{"compound": "amorphous ternary oxide containing indium and gallium in a mole ratio of 2 to 1", "system": "O atom (bonded to 3 In and 1 Ga; 2.76 Å from the defect) at an O vacancy (charge 0; the missing O was bonded to 1 In and 2 Ga; nearest metals Ga at 1.7 Å, Ga at 2.0 Å, In at 2.4 Å, In at 2.9 Å and Ga at 3.7 Å)", "method": "HSE06 on r2SCAN geometries", "remark": "such values missed their lab check; a learned potential made the glass; it may ionize in a larger cell", "quadrupole coupling C_Q of ¹⁷O [MHz]": -2.65}